| crystal | case | theory | remark | log10 of the reactive sticking coefficient at 300 °C, neglecting site blocking by the layer |
|---|---|---|---|---|
| reaction Ru(CH3)Cp(CO)2* → Ru(CH3)Cp(CO)* + CO* on Ru(0001) precovered with 1.9 (Cp) per nm² | periodic surface cell of 1.59 square nanometres | harmonic transition-state theory on RPBE//rev-vdW-DF2 | may be too fast, as any rise to the separated fragments isn't counted | -7.6 |
| MoOCl₃* → MoCl₃* + O* on Mo(110) precovered with 3.6 C₂H₅/nm² | periodic surface cell of 1.12 square nanometres | harmonic transition-state theory on r2SCAN+rVV10//rev-vdW-DF2 | the same calculation in rev-vdW-DF2 missed its lab check on clean surfaces' barriers; the layer rearranges into a higher form than its reference, and a lower one may exist; only an estimate, as no saddle converged; may be too fast, as any rise to the separated fragments isn't counted | 0.0 |